polar orthorhombic (Pca21) ZrO2 with Ce on 6.25% of the cation sites (clamped to the polar phase's (111) plane at -1% biaxial strain, in its own lowest orientation, one quasi-random Zr30Ce2O64 cell) was studied in r2SCAN+rVV10 (remark: not checked against measurements), where its shortest edge length of the pseudo-cubic unit cell equals 5.074 Å, its second-longest pseudocubic lattice parameter equals 5.099 Å and its longest pseudocubic lattice parameter equals 5.261 Å.

Within HSE06-D3(BJ)//r2SCAN+rVV10, the etch step *Al + *NH2 + HCl(g) → *Al-Cl + NH3(g) (HCl turning NH2 into NH3) on AlN(0001), with NH2 on three in four of the top Al atoms and NH3 on the rest (1.00 nm² cell) (remark: not checked against measurements; other bonds change too; the polar slab has an unscreened field) is found to have a ΔE (separated reactants → separated products) of 1.03 eV.

Within r2SCAN+rVV10, the ligand transfer F* + AlCl(CH3)2 → CH3* + AlFCl(CH3), which hands CH3 to a top In atom (originally bonded to 6 F) on InF3(01-12) (surface unit cell of 1.17 nm²) is found to have a Bader charge of the reacting F at the TS of -0.81 e, a Bader charge of the reacting Al at the TS of 2.47 e and a Bader charge of the reacting C at the TS of -0.62 e.

Y_La in A-type lanthanum(III) oxide was studied in DFT-r2SCAN, where its shortest Y–O separation, defect charge +2 equals 2.18 Å and its Δr(Y) from the lattice site, q = +2 equals 0.34 Å.

Within ωB97M-V without VV10//ωB97X-D3(BJ), gaseous In(OAc)2 (name: bis(acetato)indium) (remark: not checked against measurements) is found to have an average static electronic dipole polarizability of 14.7 Å3.

Within HSE06 ΔSCF on r2SCAN+rVV10 geometries, a C atom (bonded to 3 H and N; C-N 1.49 Å) of intact adsorbed SiMe3(NMe2) on clean monoclinic HfO2(-111) surface (surface concentration Γ = 0.76 nm⁻²) (remark: its lab check passed, but had no case like this) is found to have an E_B(C 1s) (adsorbate-free surface E_vac = 0, calibrated to one experimental line) of 290.79 eV.

The reaction Si-H* + SiMe3Cl → Si-Cl* + SiHMe3 (ligand's swap with surface hydrogen) on Si(100)-(2×1), with one H on each dimer atom (1.18 nm² cell) was studied in r2SCAN+rVV10 (remark: the saddle covers only part of the step), where its d(Si–Cl) at the TS (bond formed) equals 3.33 Å, its d(Si–H) at the TS (bond formed) equals 1.65 Å, its transition-state interatomic distance of the Si–H bond broken in the reaction equals 1.59 Å, its transition-state interatomic distance of the Si–Cl bond broken in the reaction equals 2.84 Å and its lower-bound estimate of the transition structure's imaginary frequency equals 89 cm⁻¹.

Zn(C2H5)2F(a) + MoOF3(a) → MoO(C2H5)F3(a) + Zn(C2H5)F(a) on a Mo(110) surface was studied in harmonic transition-state theory on RPBE//rev-vdW-DF2 (remark: a bond is so stretched that an adsorbate may be little more than its pieces; the barrier may be far too high, as the path may not begin at the reactant's lowest pose; only an estimate, as no saddle converged), where its log10 of the forward rate constant in site⁻¹ s⁻¹ at 200 °C and unit coverages equals -4.3, its log10 of the forward rate constant in site⁻¹ s⁻¹ at 300 °C and unit coverages equals -1.4 and its log10 of the forward rate constant in site⁻¹ s⁻¹ at 400 °C and unit coverages equals 0.7.

The P_Si–O_i pair in α-quartz silicon dioxide [P3_221] (charge 0, spin 1/2, about C2 symmetry, nucleus: P with 5 O at 1.57 to 1.65 Å, part of the defect, 1.57 Å from the atom with the most spin) was studied in r2SCAN on HSE06 geometries (remark: the isotropic part lacks core polarization), where its ³¹P isotropic hyperfine interaction a_iso equals -101 MHz and its b(³¹P) (A∥ = a + 2b) equals -1.37 MHz.

wurtzite GaN with 33.3% Zn and 16.7% Ta on the cation sublattice (unstressed, one Ga24Zn16Ta8N48 SQS, uniform polarity inversion across the flat-layer hexagonal state) was studied in HSE06 on r2SCAN+rVV10 geometries (remark: not checked against measurements), where its transition-state energy for polarization switching, relative to the initial polar state equals 212.5 meV per formula unit.

Within PBEsol on HSE06 geometries, an O vacancy with added 2 F (charge 0; 0.8 Å into the amorphous In2O3 from the interface; nearest its centre are F at 1.1 Å, F at 1.4 Å and In at 1.8 Å) in a stack of amorphous HfO2 film on amorphous In2O3 (remark: atoms' shifts narrowly missed their lab check; one small model of the interface) is found to have an In 3d ΔBE due to the defect (initial state, single atom, r = 3.7 Å from the defect centre) of -0.25 eV, a defect-induced O 1s BE shift without final-state effects (one atom 3.8 Å from the defect center, lower signed value of the 2 site types there) of -0.08 eV, an initial-state ΔBE(O 1s) due to the defect (single atom, higher ΔBE of 2 site types 3.8 Å from defect center) of 0.02 eV, an O 1s ΔBE due to the defect (initial state, single atom, r = 3.9 Å from the defect centre) of -0.09 eV, an O 1s ΔBE due to the defect (initial state, single atom, r = 4.0 Å from the defect centre) of -0.59 eV and an In 3d ΔBE due to the defect (initial state, single atom, r = 4.3 Å from the defect centre) of -0.05 eV.

Within rev-vdW-DF2, H2 adsorbed on Ru(0001) precovered with 1.3 cymene per nm² (1.59 nm² cell, cymene: p-cymene) (remark: an adsorbed state may be short-lived) is found to have a net Bader charge of the adsorbate of -0.11 e, an adsorption-induced work function change of -0.06 eV and a highest harmonic wavenumber of the adsorbate of 1961 cm⁻¹.

Within PBEsol on HSE06 geometries, the model's 13 Si atoms bonded to four O in the amorphous SiO2 on the channel's upper face in a stack of Hf0.5Zr0.5O2 on SiO2/Si(001) (remark: atoms' shifts narrowly missed their lab check; one small model of the interface; the frozen core made Si's shifts 12% too large in test molecules; includes this model's interface dipole) is found to have a mean initial-state Si 2p BE shift vs. the mean line inside the Si of 1.39 eV, a lowest initial-state Si 2p BE shift with respect to the average line position in the Si interior of 0.96 eV and an initial-state Si 2p binding energy shift (maximum value, zero at the mean line inside the Si) of 1.81 eV.

Within r2SCAN + a Boltzmann size-effect model, tetragonal SrAg2Si2 [I4/mmm] ((111)-oriented single crystal, current in the (111) plane at 90° to [1-10], completely diffuse boundary scattering at the surfaces) (remark: not checked against measurements; its bulk resistivity comes from a calculation that missed its lab check) is found to have an electrical resistivity as a 5 nm thin film at 295 K of 17.9 μΩ-cm, an electrical resistivity as a 10 nm thin film at 295 K of 13.2 μΩ-cm and an electrical resistivity as a 20 nm thin film at 295 K of 10.6 μΩ-cm.

Within ωB97X-D3(BJ), the product complex of the gas-phase reaction Mo(N(CH3)2)4 + HOSiH2OSiH2OH → Mo(OSiH2OSiH2OH)(N(CH3)2)3 + HN(CH3)2 (singlet; second reactant: a molecular model of a pair of neighbouring silanols; surface modeled: silica) is found to have a S_rel (298 K, 1 bar, separated reactants as zero) of -233.8 J/(mol K) and a Hirshfeld group charge Q of the atoms originating from the first reactant of 0.32 e.

Within DFT-HSE06, the Si_Ga–F_i pair in monoclinic InGaZnO4 (IGZO) [P2/m] (Ga and Zn ordered in rows, charge +1, spin 1/2, about C1 symmetry, nucleus: O with 1 Ga at 1.87 Å and 2 Zn at 1.96 to 2.05 Å, 2.25 Å from the atom with the most spin) (remark: a lower, rearranged state exists) is found to have an integrated p spin density inside the atomic PAW sphere of 0.281 electrons.

Within DFT-HSE06, Ca_Zr in monoclinic zirconium oxide [P2_1/c] (spin state with total moment 0 μB for defect charge 0 and 1 μB for defect charge -1) (remark: one charge is never the lowest (negative U); from an extrapolated curve; such values missed their lab check) is found to have a relaxation energy in charge state 0, from the equilibrium geometry of charge state -1 of 2.91 eV.

Within scalar-relativistic Hartree-Fock, the nickel–indium neutral-atom pair in isolation (zero of energy at infinitely separated atoms, lowest electronic state obtained) (remark: not checked against measurements) is found to have an interatomic potential energy U(r) at r = 0.7 Å of 631.5 eV, an interatomic potential energy U(r) at r = 0.8 Å of 386.3 eV, an interatomic potential energy U(r) at r = 0.9 Å of 245.4 eV, an interatomic potential energy U(r) at r = 1 Å of 158.0 eV, an interatomic potential energy U(r) at r = 1.1 Å of 102.8 eV and an interatomic potential energy U(r) at r = 1.2 Å of 66.74 eV.

the gas-phase ion-pair formation e⁻ + HfCpCl2 → HfCl2⁺ + Cp⁻ + e⁻ was studied in ωB97M-V//ωB97X-D3(BJ) (remark: not checked against measurements), where its 0 K thermochemical limit for the reaction equals 10.42 eV.

Within r2SCAN+rVV10, an M-phase (P21/c) Hf0.5Zr0.5O2 (111) film with 5 layers of metal ions and vacuum on both sides (layer-by-layer Hf/Zr alternation, 1 O per surface exchanged for F (2 F per O) in a 49 Å² cell) (remark: the same calculation in HSE06 missed its lab check; the k-mesh can miss a band edge) is found to have an ionisation energy from the bulk band edge (face with the higher vacuum level) of 7.98 eV and an ionisation potential from the bulk valence band maximum at the lower-vacuum-level face of 7.96 eV.

A Si atom (bonded to 4 O at 1.58 to 1.74 Å; 2.3 Å from the defect's centre; 3.3 Å into the amorphous SiO2 from the interface) at interstitial H (charge +1; 4.3 Å into the amorphous SiO2 from the interface) in a stack of SiO2/Si(110) was studied in HSE06 ΔSCF (remark: atoms' shifts narrowly missed their lab check; one small model of the interface; the frozen core made Si's shifts 12% too large in test molecules; includes this model's interface dipole), where its BE(Si 2p) − mean BE(Si 2p inside defect-free Si) equals 5.33 eV.

Within detailed balance with unit sticking on rev-vdW-DF2, Al(N(CH3)2)2Cl on Al-terminated Al3Ti(110) (remark: this method missed its lab check on binding energies) is found to have a log10 of the desorption rate constant in s⁻¹ at 200 °C of -9.4, a log10 of the desorption rate constant in s⁻¹ at 300 °C of -4.4 and a log10 of the desorption rate constant in s⁻¹ at 400 °C of -0.8.

An H atom (neighbours Ga at 1.61 Å (which has 3 O), Ga at 2.00 Å (5 O); nearest O at 2.53 and 2.54 Å) at an O vacancy holding one H (charge 0; as H on metal; the missing O was bonded to 3 Ga; nearest metals Ga at 1.8 Å, In at 2.0 Å, Ga at 2.7 Å, Ga at 3.3 Å and Ga at 3.4 Å) in amorphous In-Ga-O with In:Ga = 1:1 was studied in DFT-r2SCAN (remark: not checked against measurements; a learned potential made the glass; this form is never the stable one in HSE06), where its ¹H a_iso equals 38 MHz, its ¹H hyperfine coupling tensor principal component (smallest in magnitude) equals 35.1 MHz, its A_mid(¹H) (hyperfine principal value of intermediate magnitude) equals 35.9 MHz and its ¹H HFCC (largest-magnitude principal component) equals 43.0 MHz.

Within detailed balance with unit sticking on optB88-vdW//rev-vdW-DF2, SiClF3/t-MoSi2(112) (Si-terminated) (remark: the same calculation in rev-vdW-DF2 missed its lab check on binding energies) is found to have a log10 of the desorption rate constant in s⁻¹ at 200 °C of 12.4, a log10 of the desorption rate constant in s⁻¹ at 300 °C of 12.8 and a log10 of the desorption rate constant in s⁻¹ at 400 °C of 13.1.

Within RPBE, substitutional P on the Al site at the NiAl(110)/Ru(0001) coincidence interface (Γ = 1/0.93 atoms/nm², 8:15 interface supercell, twisted by 30°, Ru lattice strained -0.2% and -2.2%) (remark: the same calculation in r2SCAN missed its lab check; an idealized interface, with no sites tried inside the Ru; the conductor would break within itself first) is found to have a Rice-Wang change in cleavage work per impurity atom (negative when embrittling), impurity left on the NiAl side of the cleaved interface of -0.46 eV.

dissociative electron capture by Ga(CF3)2 in the gas phase giving Ga(CF3) + CF3⁻ was studied in ωB97M-V//ωB97X-D3(BJ) (remark: not checked against measurements), where its 0 K thermochemical limit for the reaction equals -0.70 eV.

the reaction Zn(C2H5)Cl* → Zn(C2H5)* + Cl* on Ir(111) was studied in harmonic transition-state theory on optB88-vdW//rev-vdW-DF2 (remark: the same calculation in rev-vdW-DF2 missed its lab check on barriers), where its log10 of the reverse rate constant in s⁻¹ at 300 °C, per site at unit coverages equals 11.2 and its log10 of the reaction probability per gas-surface collision at 300 °C equals 0.0.

Au_Si in 4H-silicon carbide (at the h site of Si, total magnetic moment 1 μ_B for q = -2 and 0 μ_B for q = -3) was studied in DFT-HSE06 (remark: such barriers missed their lab check, and real ones can be far lower), where its height of the crossing point above the initial-state minimum in the configuration coordinate diagram, electron capture at q = -2 equals 0.05 eV and its Marcus barrier for electron capture in charge state -2 equals 0.05 eV.

Within B2GP-PLYP-D3(BJ)//ωB97X-D3(BJ), the gas-phase dissociative ionization e⁻ + GeMe(OMe) → GeMe⁺ + OCH3 + 2 e⁻ (remark: not checked against measurements) is found to have a 0 K thermochemical limit for the reaction of 10.87 eV.

Within DFT-r2SCAN, Cd_Al in alpha-aluminium oxide [R-3c] (spin state with total moment 1 μB for defect charge 0 and 0 μB for defect charge -1) (remark: such energies were too low in their lab check) is found to have an E_em^vert (e⁻ capture, initial q = 0) of 5.40 eV, a Franck-Condon photoionization energy for electron release from charge -1 of 6.90 eV, a classical (Franck-Condon) emission energy for radiative hole capture at charge -1 of 0.25 eV and a vertical optical transition energy for hole ionization at q = 0 of 1.75 eV.

The reaction [CH3O]* + Mo(NtBu)2(NMe2)2 → NMe2* + [CH3O]Mo(NtBu)2(NMe2) (Mo(NtBu)2(NMe2)2 = bis(tert-butylimido)bis(dimethylamido)molybdenum) at a full inhibitor layer of trimethoxy(propyl)silane (bound by Si(nPr)(OMe)3 → SiC5H13O2* + CH3O*; 1.7 per nm²) on bare TiN(100) surface (at a gas pressure of 10 Pa, in a 1.78 nm² simulation cell) was studied in transition-state theory on optB88-vdW//r2SCAN+rVV10 (remark: not checked against measurements; a higher saddle may lie on the way; an unconfirmed saddle; its electronic state is in doubt; with estimated vibrations), where its log₁₀ of the net reaction rate per surface site (s⁻¹) at 150 °C, side reactions ignored equals -18.5, its log₁₀ of the net reaction rate per surface site (s⁻¹) at 250 °C, side reactions ignored equals -16.4 and its log₁₀ of the net reaction rate per surface site (s⁻¹) at 350 °C, side reactions ignored equals -14.9.

Within DFT-r2SCAN, the Σ5 (001) twist grain boundary in fcc Cu is found to have a radius of the largest interstitial hole, to the nearest nucleus of 1.87 Å.